Computed values

| crystal | symmetry | system | method | remark | result | experiment |
|---|---|---|---|---|---|---|
| PtPdSi | F-43m | - | LAK | - | density of states within about 0.2 eV of the Fermi level 0.438 states/eV per atom; mean Fermi velocity 6.887 10⁵ m/s | - |
| NbCo6Ag5 | Cmmm | - | DFT-PBEsol | - | net magnetic moment 0.59 μB/atom | - |
| LaCu2BiO2Se2 | P4mm | - | DFT-HSE06 | - | mean electron effective mass 0.22 m_e | - |
| Mg2NiCu | Fm-3m | - | EAM (force field) | - | elastic constant C11 74.61 GPa; elastic constant C12 82.81 GPa; elastic constant C44 50.45 GPa | - |
| B20 cobalt monogermanide | P2_13 | - | r2SCAN+rVV10 | doubtful: it includes the strain energy of another functional's geometry | formation energy -0.08 eV/atom | - |
| HfCo2Sn | Pm-3m | - | WC | doubtful | net magnetic moment 0.32 μB/atom | HfCo2Sn (Heusler, Fm-3m): saturation moment per atom 0.393 μB |
| Pt3NiS8 | R-3m | +1.6% biaxial strain in the (10-10) plane | rev-vdW-DF2 | - | energy relative to the unstrained cell 2.659 meV/atom; mean in-plane stress, positive in tension 1.496 GPa | - |
| Hf2CoAl3 | Cmmm | - | SOGGA11 | - | volume 17.2 Å³/atom | - |
| rhombohedral perovskite LaCuO3 | - | +1% biaxial strain in the (0001) plane, other dimensions held | DFT-r2SCAN | - | density of states within about 0.2 eV of the Fermi level 0.261 states/eV per atom; energy relative to the unstrained cell 2.423 meV/atom; mean in-plane stress, positive in tension 3.734 GPa | - |
| Sr3TiFe2O9 | P4/mmm | - | DFT-r2SCAN | - | density of states within about 0.4 eV of the Fermi level 0.109 states/eV per atom; spin polarisation near the Fermi level 26.25 %; largest spin moment on one atom 3.409 μB | - |
| BaAu2HfSe4 | I222 | - | DFT (LDA) | - | mean electron effective mass 0.59 m_e | - |
| C12H16Cl2AuN4O2 | P-1 | at 8 GPa | r2SCAN+D3(BJ) | - | lattice constant a 3.291 Å; lattice constant b 7.386 Å; lattice constant c 11.97 Å; density 2.993 g/cm³; mean distance to the nearest neighbour 1.230 Å; shortest distance from Cl to its first shell of neighbours 2.419 Å | - |